First-principles data

## intermediate in the aqueous cleavage of the Si-H bond of SiH(SiH3)2-H (a cluster model of silicon) by OH⁻, 6 further explicit waters, etchant at 1 mol/L, associative path; at this point: adduct
ωB97M-V/SMD//B3LYP-D4 results
Si-H Wiberg bond order (bond to the leaving group): 0.89
intrinsic atomic orbital charge on the central Si: 0.54 e
intrinsic atomic orbital charge on the leaving H: -0.18 e
Si-O Wiberg bond order (new bond): 0.40

## the second transition state in the aqueous cleavage of the Si-H bond of Si(SiH3)3-H (a cluster model of silicon) by OH⁻, 3 further explicit waters, etchant at 1 mol/L, associative path; at this point: Si-H breaks and H transfer
ωB97M-V/SMD//B3LYP-D4 results
Si-H Wiberg bond order (bond to the leaving group): 0.14
intrinsic atomic orbital charge on the central Si: 0.47 e
intrinsic atomic orbital charge on the leaving H: -0.28 e

## first transition state in the aqueous cleavage of the Si-H bond of Si(SiH3)(PH2)(OH)-H (a cluster model of silicon with phosphorus) by water, 3 further explicit waters, in pure water, associative path; at this point: Si-O forms and 2 H transfers
ωB97M-V/SMD//B3LYP-D4 results
Si-H Wiberg bond order (bond to the leaving group): 0.86
intrinsic atomic orbital charge on the central Si: 1.00 e
intrinsic atomic orbital charge on the leaving H: -0.20 e
Si-O Wiberg bond order (forming bond): 0.48

## intermediate in the aqueous cleavage of the Si-H bond of Si(OSiH3)3-H (a cluster model of silicon's native oxide) by acid hydrolysis with H3O⁺, 3 further explicit waters, etchant at 1 mol/L, associative path; at this point: adduct
ωB97M-V/SMD//B3LYP-D4 results
Si-H Wiberg bond order (bond to the leaving group): 0.83
intrinsic atomic orbital charge on the central Si: 1.62 e
intrinsic atomic orbital charge on the leaving H: -0.21 e

## second transition state in the aqueous cleavage of the Si-H bond of Si(OH)3-H by HF, 3 further explicit waters, etchant at 1 mol/L, associative path; at this point: Si-H breaks and H transfer
ωB97M-V/SMD//B3LYP-D4 results
Si-H Wiberg bond order (bond to the leaving group): 0.35
intrinsic atomic orbital charge on the central Si: 1.85 e
intrinsic atomic orbital charge on the leaving H: -0.28 e

## first transition state in the aqueous cleavage of the Si-H bond of Si(OSiH3)3-H (a cluster model of silicon's native oxide) by acid hydrolysis with H3O⁺, 3 further explicit waters, etchant at 1 mol/L, associative path; at this point: Si-O forms
ωB97M-V/SMD//B3LYP-D4 results
Si-H Wiberg bond order (bond to the leaving group): 0.85
intrinsic atomic orbital charge on the central Si: 1.63 e
intrinsic atomic orbital charge on the leaving H: -0.19 e
Si-O Wiberg bond order (forming bond): 0.22

## intermediate in the aqueous cleavage of the Si-H bond of Si(SiH3)(CH3)(OH)-H (a cluster model of silicon with carbon) by OH⁻, 3 further explicit waters, etchant at 1 mol/L, associative path; at this point: adduct
ωB97M-V/SMD//B3LYP-D4 results
Si-H Wiberg bond order (bond to the leaving group): 0.87
intrinsic atomic orbital charge on the central Si: 1.07 e
intrinsic atomic orbital charge on the leaving H: -0.21 e

## second transition state in the aqueous cleavage of the Si-H bond of Si(GeH3)(SiH3)(OH)-H (a cluster model of SiGe) by HF, 3 further explicit waters, etchant at 1 mol/L, associative path; at this point: Si-H breaks and H transfer
ωB97M-V/SMD//B3LYP-D4 results
Si-H Wiberg bond order (bond to the leaving group): 0.36
intrinsic atomic orbital charge on the central Si: 1.03 e
intrinsic atomic orbital charge on the leaving H: -0.29 e

## intermediate in the aqueous oxidation of the Si-H bond of Si(OSiH3)2(SiH3)-H (a cluster model of silicon's native oxide) by peracetic acid, 3 further explicit waters, etchant at 1 mol/L, multistep oxidation; at this point: adduct
ωB97M-V/SMD//B3LYP-D4 results
Si-H Wiberg bond order (bond to the leaving group): 0.84
intrinsic atomic orbital charge on the central Si: 1.21 e
intrinsic atomic orbital charge on the leaving H: -0.20 e

## transition state in the aqueous oxidation of the Si-H bond of SiH(GeH3)2-H (a cluster model of SiGe) by peracetic acid, 3 further explicit waters, etchant at 1 mol/L, one-step oxidation; at this point: Si-O forms, H-O forms, Si-H breaks, O-O breaks and 2 H transfers
ωB97M-V/SMD//B3LYP-D4 results
remark: probably too high, as this functional overestimates saddles with a long O-O bond
Si-H Wiberg bond order (bond to the leaving group): 0.62
intrinsic atomic orbital charge on the central Si: 0.33 e
intrinsic atomic orbital charge on the leaving H: 0.00 e
Si-O Wiberg bond order (forming bond): 0.12

## second transition state in the aqueous cleavage of the Si-H bond of Si(SiH3)3-H (a cluster model of silicon) by HF2⁻, 3 further explicit waters, etchant at 1 mol/L, associative path; at this point: Si-H breaks and H transfer
ωB97M-V/SMD//B3LYP-D4 results
Si-H Wiberg bond order (bond to the leaving group): 0.26
intrinsic atomic orbital charge on the central Si: 0.43 e
intrinsic atomic orbital charge on the leaving H: -0.27 e

## the second transition state in the aqueous cleavage of the Si-H bond of Si-H at a corner of a ten-atom cage cut from silicon and capped with H, as on a (111) face (a cluster model of silicon) by OH⁻, 3 further explicit waters, etchant at 1 mol/L, associative path; at this point: Si-H breaks and 2 H transfers
ωB97M-V/SMD//B3LYP-D4 results
Si-H Wiberg bond order (bond to the leaving group): 0.21
intrinsic atomic orbital charge on the central Si: 0.54 e
intrinsic atomic orbital charge on the leaving H: -0.34 e

## intermediate in the aqueous oxidation of the Si-H bond of SiH-H on an edge of a ten-atom cage cut from silicon and capped with H, as on a (100) face (a cluster model of silicon) by H2O2, 3 further explicit waters, etchant at 1 mol/L, multistep oxidation; at this point: adduct
ωB97M-V/SMD//B3LYP-D4 results
Si-H Wiberg bond order (bond to the leaving group): 0.90
intrinsic atomic orbital charge on the central Si: 0.52 e
intrinsic atomic orbital charge on the leaving H: -0.16 e
Si-O Wiberg bond order (new bond): 0.35

## second transition state in the aqueous cleavage of the Si-H bond of Si(SiH3)3-H (a cluster model of silicon) by OH⁻ with N(CH3)4⁺, 3 further explicit waters, etchant at 1 mol/L, its parts already together, associative path; at this point: Si-H breaks
ωB97M-V/SMD//B3LYP-D4 results
Si-H Wiberg bond order (bond to the leaving group): 0.15
intrinsic atomic orbital charge on the central Si: 0.51 e
intrinsic atomic orbital charge on the leaving H: -0.45 e

## the first transition state in the aqueous oxidation of the Si-H bond of Si(SiH3)F2-H (a cluster model of silicon) by peracetic acid, 3 further explicit waters, etchant at 1 mol/L, multistep oxidation; at this point: Si-O forms and H transfer
ωB97M-V/SMD//B3LYP-D4 results
Si-H Wiberg bond order (bond to the leaving group): 0.86
intrinsic atomic orbital charge on the central Si: 1.31 e
intrinsic atomic orbital charge on the leaving H: -0.20 e
Si-O Wiberg bond order (forming bond): 0.30

## transition state in the aqueous oxidation of the Si-H bond of SiH(SiH3)2-H (a cluster model of silicon) by Cl2, 3 further explicit waters, etchant at 1 mol/L, one-step oxidation; at this point: Si-O forms, H-Cl forms, Si-H breaks, Cl-Cl breaks and 2 H transfers
ωB97M-V/SMD//B3LYP-D4 results
Si-H Wiberg bond order (bond to the leaving group): 0.78
intrinsic atomic orbital charge on the central Si: 0.25 e
intrinsic atomic orbital charge on the leaving H: -0.15 e
Si-O Wiberg bond order (forming bond): 0.06

## second transition state in the aqueous oxidation of the Si-H bond of Si(SiH3)(NH2)(OH)-H (a cluster model of silicon with nitrogen) by H2O2, 3 further explicit waters, etchant at 1 mol/L, multistep oxidation; at this point: 3 H transfers
ωB97M-V/SMD//B3LYP-D4 results
Si-H Wiberg bond order (bond to the leaving group): 0.84
intrinsic atomic orbital charge on the central Si: 1.17 e
intrinsic atomic orbital charge on the leaving H: -0.21 e

## first transition state in the aqueous cleavage of the Si-H bond of SiH(SiH3)2-H (a cluster model of silicon) by water (helped by F⁻), 3 further explicit waters, etchant at 1 mol/L, associative path; at this point: Si-O forms and 2 H transfers
ωB97M-V/SMD//B3LYP-D4 results
Si-H Wiberg bond order (bond to the leaving group): 0.79
intrinsic atomic orbital charge on the central Si: 0.32 e
intrinsic atomic orbital charge on the leaving H: -0.25 e
Si-O Wiberg bond order (forming bond): 0.23

## first transition state in the aqueous cleavage of the Si-H bond of Si(GeH3)(SiH3)(OH)-H (a cluster model of SiGe) by OH⁻, 3 further explicit waters, etchant at 1 mol/L, associative path; at this point: Si-O forms and H transfer
ωB97M-V/SMD//B3LYP-D4 results
Si-H Wiberg bond order (bond to the leaving group): 0.93
intrinsic atomic orbital charge on the central Si: 0.74 e
intrinsic atomic orbital charge on the leaving H: -0.14 e
Si-O Wiberg bond order (forming bond): 0.12

## the second transition state in the aqueous cleavage of the Si-H bond of Si(GeH3)(OH)2-H (a cluster model of SiGe) by OH⁻, 3 further explicit waters, etchant at 1 mol/L, associative path; at this point: Si-H breaks and H transfer
ωB97M-V/SMD//B3LYP-D4 results
Si-H Wiberg bond order (bond to the leaving group): 0.23
intrinsic atomic orbital charge on the central Si: 1.49 e
intrinsic atomic orbital charge on the leaving H: -0.53 e

## third transition state in the aqueous cleavage of the Si-H bond of Si(NH2)3-H (a cluster model of hydrogen-rich nitride or polysilazane) by water, 3 further explicit waters, in pure water, associative path; at this point: Si-H breaks
ωB97M-V/SMD//B3LYP-D4 results
Si-H Wiberg bond order (bond to the leaving group): 0.20
intrinsic atomic orbital charge on the central Si: 1.72 e
intrinsic atomic orbital charge on the leaving H: -0.57 e

## second transition state in the aqueous cleavage of the Si-H bond of SiH(SiH3)2-H (a cluster model of silicon) by HF2⁻, 2 further explicit waters, etchant at 1 mol/L, associative path; at this point: Si-H breaks and H transfer
ωB97M-V/SMD//B3LYP-D4 results
Si-H Wiberg bond order (bond to the leaving group): 0.33
intrinsic atomic orbital charge on the central Si: 0.58 e
intrinsic atomic orbital charge on the leaving H: -0.28 e

## the fourth transition state in the aqueous cleavage of the Si-H bond of Si(GeH3)F2-H (a cluster model of SiGe) by F⁻, 3 further explicit waters, etchant at 1 mol/L, associative path; at this point: Si-H breaks and 3 H transfers
ωB97M-V/SMD//B3LYP-D4 results
Si-H Wiberg bond order (bond to the leaving group): 0.45
intrinsic atomic orbital charge on the central Si: 1.59 e
intrinsic atomic orbital charge on the leaving H: -0.30 e

## the second transition state in the aqueous cleavage of the Si-H bond of Si(GeH3)(SiH3)2-H (a cluster model of SiGe) by water, 3 further explicit waters, in pure water, associative path; at this point: Si-H breaks and 2 H transfers
ωB97M-V/SMD//B3LYP-D4 results
Si-H Wiberg bond order (bond to the leaving group): 0.40
intrinsic atomic orbital charge on the central Si: 0.51 e
intrinsic atomic orbital charge on the leaving H: -0.31 e